Simulation summary

orthorhombic AcFeO₃ [No. 74] was studied in r2SCAN+U, where its calculated density equals 8.65 g/cm³ and its decomposition energy (negative if stable) equals -118 meV/atom.